FeB (Cmcm, no. 63) by DFT-r2SCAN -> rms displacement at 298 K (Fe, a) 0.055 Å, rms displacement at 298 K (Fe, b) 0.051 Å, rms displacement at 298 K (Fe, c) 0.058 Å, rms displacement at 298 K (B, a) 0.066 Å, rms displacement at 298 K (B, b) 0.067 Å, rms displacement at 298 K (B, c) 0.058 Å